HfSTe in #166, at 8 GPa by rev-vdW-DF2 -> volume per atom 22.4 A^3/atom
CsCdP3O6 in #146 by LDA -> volume per atom 15.9 A^3/atom
sodium lanthanum arsenide (Na3LaAs2) in #164 by r2SCAN -> onset energy of strong light absorption (abs. coeff. 10/μm) 1.941 eV, reflectance (589 nm) 41.98 %, 589 nm refractive index 4.414, imaginary part of the refractive index at 589 nm 1.058, 193 nm refractive index 0.973, imaginary part of the refractive index at 193 nm 1.797
Al2Ga2BP5 in #160, R3m order with 29% unlike pairs by r2SCAN -> ΔH_f -0.44 eV atom⁻¹